Co2GeSi (P21), (001) surface, 4.5 Å film
functional: DFT (PBEsol)
mean distance to the closest neighbouring atom: 2.272 angstrom
slab thickness d between the centres of the outermost atoms: 3.682 angstrom
shortest interatomic contact: 2.204 angstrom

elemental antimony, (0001) film, ~15 Å thick, outermost Sb replaced by As
functional: DFT (PBEsol)
mean distance to the closest neighbouring atom: 2.860 angstrom
out-of-plane distance between the outermost atoms: 12.21 angstrom
minimum distance d_min from a substitution site to any atom in the rest of the slab: 2.799 angstrom

monoclinic Mg3Zn2HgO6(100) surface (#5), film thickness 9.8 Å
functional: DFT (PBEsol)
mean distance to the closest neighbouring atom: 1.949 angstrom
slab thickness d between the centres of the outermost atoms: 8.733 angstrom
shortest interatomic contact: 1.854 angstrom

2H-NbSe2 (P63/mmc), sheet, 1 layer
functional: r²SCAN+D3(BJ)
mean distance to the closest neighbouring atom: 2.601 angstrom
out-of-plane distance between the outermost atoms: 3.325 angstrom
a-axis lattice constant: 3.465 angstrom